First-principles data

Q: What does LDA give for V/N co-substituted rutile TiO2 (2 Ti-site V and 2 O-site N per 8 f.u.) (stress-free P1 phase, most stable arrangement tested, ideal rutile frame with a ≤ b, single-domain state at fixed strain and 0 K) (remark: the same calculation in r2SCAN+rVV10 missed its lab check; the cell is polar, so this may be a frozen ferroelectric's response; undoped rutile TiO2 comes out much too soft)?
A: The directionally averaged static relative permittivity ε_r is 79.5, the static dielectric constant along a is 75.4, the static relative permittivity along the b axis is 70.0 and the static dielectric constant along c is 92.9.

Task: estimate the ωB97M-V/C-PCM//B3LYP-D4 with no outer waters result for the solution-phase equilibrium H2P2O7²⁻ + [Cu(H2O)6]²⁺ ⇌ [Cu(H2P2O7)(H2O)5]⁰ + H2O (solvent: water) (ligand, in any protonation state: pyrophosphate) (remark: the same calculation in ωB97M-V/SMD missed its lab check).
Answer: log10 K_assoc at T = 25 °C 18.5

Task: estimate the ωB97X-D3(BJ) result for gaseous Ru(CO)2(N2)⁺ (doublet, cation of: dicarbonyl(dinitrogen)ruthenium).
Answer: Ru Hirshfeld charge 0.57 e, minimum Hirshfeld fragment charge of one carbonyl ligand 0.11 e, highest sum of the C and O Hirshfeld charges within one carbonyl ligand 0.13 e, Hirshfeld charge on the dinitrogen ligand 0.18 e, Ru Hirshfeld spin population 0.98 and Hirshfeld spin population per carbonyl ligand 0.01

Task: estimate the r²SCAN result for W-substituted orthorhombic Pca2_1 Hf0.5Zr0.5O2 (W on 12.5% of cation sites) compensated by vacancies on 6.25% of cation sites (fully relaxed, one Zr14Hf12W4O64 special quasirandom structure (SQS), single-domain, x_1 along the long axis and x_3 along P, with P referenced to fluorite) (remark: not checked against measurements; the polar phase is strongly distorted).
Answer: e31 -1.94 C/m², e32 -0.99 C/m², e15 -0.38 C/m² and e24 0.13 C/m²